DFT results

formula & symmetry & case & theory & remark & result \\
\hline
trigonal MgCeRu$_2$P$_2$ & P-3m1 & - & PET-OMat-S (machine-learned potential) & - & energy of formation -0.76 eV/atom \\
monoclinic NiVO$_4$ & C2/m & uniaxially strained by -1.5% along [010] & hybrid DFT (HSE06) & - & largest spin moment on one atom 0.921 μB \\
orthorhombic K$_2$CdSi & Cmcm & - & DFT (PBEsol) & without LO-TO splitting & top optical phonon 303 cm-1 \\
trigonal MoVSeTe$_3$ & P3m1 & - & r2SCAN+rVV10 & - & density of states within about 0.4 eV of the Fermi level 0.321 states/eV per atom; spin polarisation near the Fermi level 33.27 %; largest spin moment on one atom 1.294 μB \\
tetragonal S1 Se1 Sn4 Te2 & P4/mmm, No. 123 & on the lattice of Ge4SSeTe2 & DFT (r2SCAN) & - & mean distance to the nearest neighbour 2.849 Å; mean distance from the Sn site to its 6 nearest neighbours 2.881 Å \\
triclinic C$_{12}$H$_{12}$N$_2$Se$_2$ & P-1 & under 3 GPa pressure & r2SCAN+rVV10 & doubtful & hole mass (harmonic mean over directions) 1.463 m_e \\
orthorhombic MoW$_3$NiSi$_7$ & Pmm2 & - & OFR2 & doubtful: it includes the strain energy of another functional's geometry & energy of formation 0.15 eV/atom \\
trigonal AlScPt$_2$Ga$_2$ & P-3m1 & - & DFT (LDA) & - & density of states within about 0.2 eV of the Fermi level 0.415 states/eV per atom \\
rhombohedral Ca$_2$Rh$_3$Zn & R-3m & - & PET-MAD-S 1.6 (machine-learned potential) & - & shear modulus (Hill average) 48.39 GPa; Young's modulus (Hill average) 127.8 GPa; elastic constant C11 193.9 GPa; elastic constant C12 88.60 GPa; elastic constant C13 73.92 GPa; elastic constant C33 205.3 GPa \\
orthorhombic HfCoGe & Pnma & +4.5% (010) biaxial strain & DFT (r2SCAN) & - & lattice constant a 6.736 Å; lattice constant b 3.726 Å; lattice constant c 7.447 Å; density 11.02 g/cm³; mean distance to the nearest neighbour 2.494 Å; shortest distance from Co to its first shell of neighbours 2.386 Å \\
AuPTe & Cm & +2.4% uniaxial strain along [010] & DFT (PBEsol) & doubtful & mean Fermi velocity 6.448 10⁵ m/s \\
orthorhombic V$_2$Cu$_3$Ni$_3$ & Pmmm & +3.6% [010] uniaxial strain, lateral dimensions fixed & TASK & - & net moment 0.66 μB/atom \\
orthorhombic In$_2$B$_2$NAs$_3$ & Amm2 & - & hybrid DFT (HSE06) & doubtful: it relaxed to a cell whose proportions differ from the given one's by over 8%; without LO-TO splitting & top optical phonon 1110 cm-1 \\
tetragonal TiCo$_4$Cu$_3$ & I4/mmm & under 9 GPa pressure & DFT (PBEsol) & - & volume 10.8 Å³/atom \\
trigonal WCrSi$_4$C$_6$ & P3m1 & +2.4% (0001) biaxial strain & hybrid DFT (HSE06) & - & calculated band gap 0.00 eV \\
monoclinic In$_3$AlP$_2$Sb$_2$ & C2 & - & DFT (PBEsol) & - & volume 28.4 Å³/atom \\
monoclinic Ti$_5$TeS$_3$ & Cm & lattice fixed to that of Zr$_5$TeS$_3$ & DFT (r2SCAN) & - & mean distance to the nearest neighbour 2.554 Å; mean distance from the Ti site to its first shell of neighbours 2.727 Å \\
orthorhombic Ba$_2$CuP$_2$ & Cmc2$_1$ & - & DFT (r2SCAN) & - & volume 29.5 Å³/atom \\
manganese aluminum boride MAB phase & - & +2.4% (100) biaxial strain & DFT (r2SCAN) & - & net moment 0.20 μB/atom \\
monoclinic Ta$_2$InSe$_2$S$_2$ & Cc & Cc chemical order, 57% hetero-pairs & PET-OMat-S (machine-learned potential) & - & volume 24.1 Å³/atom \\
PbZnSeTe & Cc & on the lattice of CdZnSeTe & r2SCAN0 & - & calculated band gap 1.69 eV \\
orthorhombic Co$_2$PtPdNi$_4$ & Pmm2 & - & DFT (LDA) & - & net moment 0.86 μB/atom \\
hexagonal Co$_4$PdCu & P-6 & lattice fixed to that of Co$_4$NiCu & DFT (PBEsol) & - & net moment 1.14 μB/atom \\
rhombohedral Cd$_5$Zn$_2$S$_6$Se & R3m & - & AK13 & - & mean electron mass 0.27 m_e \\
orthorhombic CeNi & Cmcm & uniaxially strained by -0.5% along [010] & DFT (PBEsol) & - & density of states within about 0.2 eV of the Fermi level 2.174 states/eV per atom; mean Fermi velocity 1.649 10⁵ m/s; energy relative to the unstrained cell 0.075 meV/atom; uniaxial stress, positive in tension -0.147 GPa \\
orthorhombic HfIrPd & Cmcm & - & DFT (PBEsol) & - & bulk modulus 214 GPa \\
rhombohedral Mg$_2$HfAu$_2$Ga$_2$ & R-3m & - & PET-MAD-S 1.6 (machine-learned potential) & - & volume 18.4 Å³/atom \\
cubic TiPtNiMg & F-43m & - & SevenNet-0 (machine-learned potential) & - & shear modulus (Hill average) 28.60 GPa; Young's modulus (Hill average) 80.62 GPa; Poisson's ratio (Hill average) 0.410; longitudinal speed of sound in a polycrystal 4.519 km/s; transverse speed of sound in a polycrystal 1.768 km/s; elastic Debye temperature 243.1 K \\
monoclinic Nb$_2$SeS & Cm & - & SevenNet-l3i5 (machine-learned potential) & - & bulk modulus 138 GPa \\
monoclinic YSc$_2$InN$_4$ & P2/m & - & DFT (PBEsol) & - & lowest optical phonon at the zone centre (negative if imaginary) 113.5 cm⁻¹ \\
La4InSnGe4 & P4/m & - & DFT (r2SCAN) & - & volume 26.5 Å³/atom \\
orthorhombic Ba$_4$GaTaO$_8$ & Cmmm & - & DFT (LDA) & - & calculated smallest direct gap 3.253 eV \\